DFT results

| Formula | Space group | System | Method | Remark | Substitutional energy [eV] |
|---|---|---|---|---|---|
| ordered Ga0.5Al0.5P | C2/m | Ge substitutional on P (next to 2 Al, 1 Ga and 1 P), 1-in-16 replacement | r²SCAN | - | 1.71 |
| ω-tungsten diboride | - | Ir substitutional on W, 1-in-16 replacement | HSE06 | - | 1.64 |
| V3Te2 (vanadium telluride) | I4/mmm | Se substitutional on Te, 1-in-10 replacement | rVV10 | - | -0.76 |
| Sc5GeS5 | C2/m | N substituting for S (site 2 of 3), 1 in 20 | LDA | doubtful: it includes the strain energy of another functional's geometry | 1.20 |